Calculated properties

Calculations on Si substituting for Al at the Σ3 (112)[1-10] symmetric tilt grain boundary in CsCl-type RuAl (1.15 solute atoms per nm²) with GGA-PBEsol (remark: not checked against measurements; the solute's site lies off the boundary plane) yield a segregation energy from the same sort of site in bulk RuAl (negative if bound) (most stable site) of 0.07 eV.